DFT results

Formula  Symmetry  System  lab value  Functional  Remark  Result
rhombohedral CuAlSe$_2$  R3m  -  CuAlSe2 (chalcopyrite, I-42d): density = 4.7 g/cm³  r2SCAN  -  density 4.727 g/cm³; mean distance to the nearest neighbour 2.363 Å
orthorhombic Ga$_2$AlAs$_3$  Cmc2$_1$  uniaxial strain ∥ [100]: -1.5%, transverse dimensions constant  -  GFN1-xTB (tight binding)  -  energy relative to the unstrained cell 1.719 meV/atom; uniaxial stress, positive in tension -1.616 GPa
Zr2IrCo  R-3m  -  -  PBEsol+SOC  -  magnetic moment 0.0 μB/atom
monoclinic Mg$_2$CdGeO$_4$  Cm  -  -  SevenNet-l3i5 (machine-learned potential)  doubtful: it includes the strain energy of another functional's geometry  formation energy -1.6 eV/atom
LiY2RuO6  C2/m  -  -  HSE06  -  largest spin moment on one atom 2.165 μB
Sb4Te3  R-3m  -3% uniaxial strain along [11-20]  -  HSE06  -  calculated band gap 0.0 eV
Ti2Ru3IrCo2  Pmm2  -  -  PBEsol  -  formation energy -0.3 eV/atom
monoclinic Sc$_5$Co  C2/m  (001) in-plane biaxial strain of -0.5%  -  vdW-DF  -  calculated band gap 0.0 eV
monoclinic Ba$_3$SrPd$_4$Te$_4$  C2  (010) in-plane biaxial strain of +0.75%  -  PBEsol  -  volume 28 Å³/atom
BeMg3Se2Te2  Pmm2  -  -  r2SCAN  -  elastic Debye temperature 248.6 K
tetragonal V$_5$Zn$_2$Al  I4/mmm  -  -  r2SCAN+SOC  doubtful: it includes the strain energy of another functional's geometry  formation energy -0.1 eV/atom
tetragonal CaWSe$_4$  I4$_1$/a  -  -  r2SCAN  -  density 5.294 g/cm³; mean distance to the nearest neighbour 2.450 Å; lattice constant a 6.495 Å; lattice constant c 16.05 Å; mean distance from the Se site to its first shell of neighbours 2.325 Å